{"compound": "wurtzite ZnO", "space_group": "P6₃mc", "system": "In atom occupying a Zn lattice site complexed with a N atom occupying an O lattice site (InZn–NO), charge +1, spin 1/2, about C1 symmetry, nucleus: O with 4 Zn at 1.97 to 1.99 Å, 3.14 Å from the atom with the most spin", "method": "r²SCAN on HSE06 geometries", "remark": "in a test radical the isotropic part was over 25% off the all-electron value", "isotropic ¹⁷O hyperfine coupling a [MHz]": -8.99, "axial ¹⁷O hyperfine coupling b (A∥ = a + 2b) [MHz]": -7.26}
{"compound": "bare InAs(110) surface", "system": "etch step *InBr + Br2(g) → *InBr-Br + Br (on 1 As), where Br is shared with In (Br2 splitting its Br-Br bond; once the site has reacted with 1 Br2), 1.57 nm² surface cell", "method": "rev-vdW-DF2//r²SCAN+rVV10", "remark": "not checked against measurements; other bonds change too; the product isn't quite the equation's", "reaction energy (from the separated reactants to the product) [eV]": -2.15}
{"compound": "(0001) surface of β-Si₃N₄ covered with NH₂ (6.0 nm⁻²) and NH (6.0 nm⁻²)", "system": "reaction N-SiH(NH2)(NMe2)* + NH3 → N-SiH(NH2)2* + HNMe2 (co-reactant's ligand exchange; following N-H* + SiH(NMe2)3 → N-SiH(NMe2)2* + HNMe2 and then N-SiH(NMe2)2* + NH3 → N-SiH(NH2)(NMe2)* + HNMe2; the grafted Si is bonded to one NH of the surface), 1.50 nm² supercell", "method": "transition-state theory on HSE06-D3(BJ)//r²SCAN+rVV10 with a ωB97M-V cluster correction", "remark": "r2SCAN+rVV10 missed its lab check on barriers", "log10 of the rate of crossing the barrier in s⁻¹ (from the gas at 1 Torr, per free site, 100 °C)": -14.1, "log10 of the rate of crossing the barrier in s⁻¹ (from the gas at 1 Torr, per free site, 200 °C)": -10.8, "log10 of the rate of crossing the barrier in s⁻¹ (from the gas at 1 Torr, per free site, 300 °C)": -8.6, "log10 of the rate of crossing the barrier in s⁻¹ (from the gas at 1 Torr, per free site, 400 °C)": -7.1, "log10 of the rate constant of crossing the barrier in s⁻¹ (from the adsorbed state, 100 °C)": -8.5, "log10 of the rate constant of crossing the barrier in s⁻¹ (from the adsorbed state, 200 °C)": -4.4}
{"compound": "initially bare Rh(111), after adsorbing 4.0 S per nm²", "system": "reaction H2S(g) → S(surface) + H2(g), 0.75 nm² cell", "method": "r²SCAN+rVV10", "remark": "this method missed its lab check; r2SCAN+rVV10's magnetism here may be an artefact", "mean reaction energy (from zero up to this coverage) [eV]": -2.46}
{"compound": "α-cristobalite SiO₂(101) surface with 4.9 single silanol groups per nm²", "system": "band of the Hf-N stretch of N bonded to two C and Hf (mixed with the skeletal bend at N bonded to two C and Hf; the lower in wavenumber of 2 such; one mode per cell) at the reacting site after the step O-H* + HfCp(NMe2)3 → O-Hf(C5H5)(NMe2)2* + HNMe2, cell area 1.6 nm²", "method": "r²SCAN+rVV10", "remark": "not checked against measurements; the product may have lower forms", "infrared intensity (per cell, field normal to the surface) [km/mol]": 0.4}
{"compound": "clean titanium (0001) surface", "system": "ordered monolayer of the phosphonic acid C18H39O3P (R-PO(OH)2 → RPO3H* + ½ H2, R = octadecyl), packing density 3.85 molecules/nm², 2 per supercell", "method": "r²SCAN+rVV10 on rev-vdW-DF2 geometries", "remark": "not checked against measurements; r2SCAN+rVV10's magnetism here may be an artefact", "work function of the uncoated surface [eV]": 4.62}
{"compound": "reaction AlH(N(CH3)2)2* → Al(N(CH3)2)2* + H* on Al/Ru-terminated RuAl(110)", "method": "harmonic transition-state theory on r²SCAN+rVV10//rev-vdW-DF2", "remark": "the same calculation in rev-vdW-DF2 missed its lab check on barriers; the slab's lower magnetic state isn't used", "log10 of the forward rate constant in s⁻¹ (200 °C)": 10.8, "log10 of the forward rate constant in s⁻¹ (300 °C)": 11.2, "log10 of the forward rate constant in s⁻¹ (400 °C)": 11.6, "log10 of the reaction probability per collision from the gas (300 °C)": 0.0}
{"compound": "oxidative attack of aqueous HO₂⁻ on the Ga–P bond of the Ga(OH)₂(H₂O)–PH₂ cluster model of GaP", "system": "3 more waters included explicitly, 1 mol dm⁻³ etchant, oxidation proceeds stepwise", "method": "ωB97M-V/SMD//B3LYP-D4", "remark": "this method missed its lab check; includes the metal's uptake of water; the metal may hold too few waters", "electronic energy of the intermediate relative to the separated reactants (with the bond whole and no new group other than water on the metal after the oxidant has split) [kJ/mol]": -452.4, "electronic energy of the second transition state relative to the separated reactants (Ga-P breaks and 2 H transfers) [kJ/mol]": -375.0}
{"compound": "F transfer to the surface (NbF₅* → NbF₄* + F*) on the Si-terminated NbSi₂(101̄2) slab with a preadsorbed I layer of 5.2 atoms nm⁻²", "system": "surface cell area 1.53 nm²", "method": "optB88-vdW//rev-vdW-DF2", "remark": "the same calculation in rev-vdW-DF2 missed its lab check on clean surfaces' barriers; the saddle is mainly another motion than the bond's breaking; it binds differently on the clean surface", "energy of the transition state less that on the clean surface, both relative to the gas [eV]": 0.46}
{"compound": "bare β-Ga2O3(010)", "system": "band of the rock of CH3 bonded to N (the 2nd highest in wavenumber of 3 such; one mode per cell) at the reacting site after the step SiMe3(NMe2) → SiMe3* + NMe2*, 1.4 nm² cell", "method": "r²SCAN+rVV10", "remark": "such values missed their lab check in r2SCAN+rVV10; the product may have lower forms", "harmonic wavenumber [cm-1]": 1190, "harmonic wavenumber with D in place of H [cm-1]": 968}
{"compound": "interstitial hydrogen in amorphous indium hafnium zinc oxide (In:Hf:Zn = 3:1:2)", "system": "145-atom model no. 6", "method": "HSE06 + transition-state theory with r²SCAN prefactors", "remark": "a learned potential made the glass; the activation energy is too high, to judge by measurements on In-Ga-Zn oxides; corrected for the glass's own relaxation", "log10 of the defect's diffusivity in cm²/s (charge +1, at 100 °C)": -23.4, "log10 of the defect's diffusivity in cm²/s (charge +1, at 200 °C)": -18.6, "log10 of the defect's diffusivity in cm²/s (charge +1, at 300 °C)": -15.5, "log10 of the defect's diffusivity in cm²/s (charge +1, at 400 °C)": -13.4}
{"compound": "[WO₃Cl₂]3- in aqueous media", "system": "trigonal bipyramidal, doublet", "method": "B3LYP-D4/C-PCM with no outer waters", "zero-point energy [kJ/mol]": 22.7, "coordination number of W": 5}